Compound & Space group & Method & Remark & Effective electron mass m$_n$* in the direction of largest mass [mₑ] \\
\hline
RbSn2Cl5 & I4/mcm & r²SCAN+rVV10 & or more & 50 \\